DFT results

Ca4Hg3Cd (#166) by DFT (r2SCAN) → Ca 3d partial density of states at the Fermi level per eV per Ca atom 0.57, Hg 5d partial density of states at the Fermi level per eV per Hg atom 0.013, Cd 4d partial density of states at the Fermi level per eV per Cd atom 0.006
Hf3NiRu2 (#123) by DFT (r2SCAN) → Hf 5d partial density of states at the Fermi level per eV per Hf atom 0.37, Ni 3d partial density of states at the Fermi level per eV per Ni atom 0.39, Ru 4d partial density of states at the Fermi level per eV per Ru atom 0.18
YTiCo (#129) by DFT (r2SCAN) → Y 4d partial density of states at the Fermi level per eV per Y atom 1.39, Ti 3d partial density of states at the Fermi level per eV per Ti atom 1.23, Co 3d partial density of states at the Fermi level per eV per Co atom 0.69
Ti4WGa3 (#139) by DFT (r2SCAN) → Ti 3d partial density of states at the Fermi level per eV per Ti atom 1.01, W 5d partial density of states at the Fermi level per eV per W atom 0.16, Ga 4s partial density of states at the Fermi level per eV per Ga atom 0.006, Ga 4p partial density of states at the Fermi level per eV per Ga atom 0.11
Ni5Pt4Cu4 (#87) by DFT (r2SCAN) → Ni 3d partial density of states at the Fermi level per eV per Ni atom 1.49, Pt 5d partial density of states at the Fermi level per eV per Pt atom 0.53, Cu 3d partial density of states at the Fermi level per eV per Cu atom 0.18
LaIn3 (#221) by DFT (r2SCAN) → La 5d partial density of states at the Fermi level per eV per La atom 0.66, La 4f partial density of states at the Fermi level per eV per La atom 0.16, In 5s partial density of states at the Fermi level per eV per In atom 0.12, In 5p partial density of states at the Fermi level per eV per In atom 0.35
PdPt15Cu4 (#123) by DFT (r2SCAN) → Pd 4d partial density of states at the Fermi level per eV per Pd atom 0.88, Pt 5d partial density of states at the Fermi level per eV per Pt atom 0.86, Cu 3d partial density of states at the Fermi level per eV per Cu atom 0.27
ScMg2Ga3 (P4/mmm) by DFT (r2SCAN) → Sc 3d partial density of states at the Fermi level per eV per Sc atom 0.69, Ga 4s partial density of states at the Fermi level per eV per Ga atom 0.079, Ga 4p partial density of states at the Fermi level per eV per Ga atom 0.33
Sc2Ni3 (#71) by DFT (r2SCAN) → Sc 3d partial density of states at the Fermi level per eV per Sc atom 0.95, Ni 3d partial density of states at the Fermi level per eV per Ni atom 0.83
ScPd9In2 (#123) by DFT (r2SCAN) → Sc 3d partial density of states at the Fermi level per eV per Sc atom 0.35, Pd 4d partial density of states at the Fermi level per eV per Pd atom 0.68, In 5s partial density of states at the Fermi level per eV per In atom 0.17, In 5p partial density of states at the Fermi level per eV per In atom 0.17
YSc2Fe (P21/m) by DFT (r2SCAN) → Y 4d partial density of states at the Fermi level per eV per Y atom 0.70, Sc 3d partial density of states at the Fermi level per eV per Sc atom 0.68, Fe 3d partial density of states at the Fermi level per eV per Fe atom 0.42
Mg6Sn5Bi (#71) by DFT (r2SCAN) → Sn 5s partial density of states at the Fermi level per eV per Sn atom 0.077, Sn 5p partial density of states at the Fermi level per eV per Sn atom 0.51, Bi 6s partial density of states at the Fermi level per eV per Bi atom 0.035, Bi 6p partial density of states at the Fermi level per eV per Bi atom 0.42
Nb4Ru7Ge6 (#229) by DFT (r2SCAN) → Nb 4d partial density of states at the Fermi level per eV per Nb atom 0.50, Ru 4d partial density of states at the Fermi level per eV per Ru atom 0.98, Ge 4s partial density of states at the Fermi level per eV per Ge atom 0.004, Ge 4p partial density of states at the Fermi level per eV per Ge atom 0.13
Ca5Si7 (#189) by DFT (r2SCAN) → Ca 3d partial density of states at the Fermi level per eV per Ca atom 0.26, Si 3p partial density of states at the Fermi level per eV per Si atom 0.16
YPdGa5 (#123) by DFT (r2SCAN) → Y 4d partial density of states at the Fermi level per eV per Y atom 0.42, Pd 4d partial density of states at the Fermi level per eV per Pd atom 0.20, Ga 4s partial density of states at the Fermi level per eV per Ga atom 0.089, Ga 4p partial density of states at the Fermi level per eV per Ga atom 0.25
Rb2Pb2PaS6 (#12) by r2SCAN+rVV10 → Pb 6s partial density of states at the Fermi level per eV per Pb atom 0.54, Pb 6p partial density of states at the Fermi level per eV per Pb atom 0.026, Pa 6d partial density of states at the Fermi level per eV per Pa atom 0.21, Pa 5f partial density of states at the Fermi level per eV per Pa atom 0.63, S 3p partial density of states at the Fermi level per eV per S atom 0.54
YAu2Sn (#225) by DFT (r2SCAN) → Y 4d partial density of states at the Fermi level per eV per Y atom 0.42, Au 5d partial density of states at the Fermi level per eV per Au atom 0.050, Sn 5s partial density of states at the Fermi level per eV per Sn atom 0.079, Sn 5p partial density of states at the Fermi level per eV per Sn atom 0.31
UNpSbN2 (#107) by DFT (r2SCAN) → N 2p partial density of states at the Fermi level per eV per N atom 0.006
NbCoRhCu (#216) by DFT (r2SCAN) → Nb 4d partial density of states at the Fermi level per eV per Nb atom 0.42, Co 3d partial density of states at the Fermi level per eV per Co atom 0.34, Rh 4d partial density of states at the Fermi level per eV per Rh atom 0.23, Cu 3d partial density of states at the Fermi level per eV per Cu atom 0.10
Ca2Zn4In3Al (#115) by DFT (r2SCAN) → Ca 3d partial density of states at the Fermi level per eV per Ca atom 0.35, Zn 3d partial density of states at the Fermi level per eV per Zn atom 0.011, In 5s partial density of states at the Fermi level per eV per In atom 0.033, In 5p partial density of states at the Fermi level per eV per In atom 0.59, Al 3p partial density of states at the Fermi level per eV per Al atom 0.37
Sr3Pd4Sb4 (#47) by r2SCAN+rVV10 → Sr 4d partial density of states at the Fermi level per eV per Sr atom 0.22, Pd 4d partial density of states at the Fermi level per eV per Pd atom 0.17, Sb 5s partial density of states at the Fermi level per eV per Sb atom 0.022, Sb 5p partial density of states at the Fermi level per eV per Sb atom 0.37
Ni5CuAl4 (#123) by DFT (r2SCAN) → Ni 3d partial density of states at the Fermi level per eV per Ni atom 0.48, Cu 3d partial density of states at the Fermi level per eV per Cu atom 0.11, Al 3p partial density of states at the Fermi level per eV per Al atom 0.23
UNi4Sn (#216) by DFT (r2SCAN) → U 6d partial density of states at the Fermi level per eV per U atom 0.33, U 5f partial density of states at the Fermi level per eV per U atom 1.26, Ni 3d partial density of states at the Fermi level per eV per Ni atom 0.79, Sn 5s partial density of states at the Fermi level per eV per Sn atom 0.008, Sn 5p partial density of states at the Fermi level per eV per Sn atom 0.40
HfZrPd4Zn2 (#123) by DFT (r2SCAN) → Hf 5d partial density of states at the Fermi level per eV per Hf atom 0.92, Zr 4d partial density of states at the Fermi level per eV per Zr atom 1.06, Pd 4d partial density of states at the Fermi level per eV per Pd atom 0.24, Zn 3d partial density of states at the Fermi level per eV per Zn atom 0.008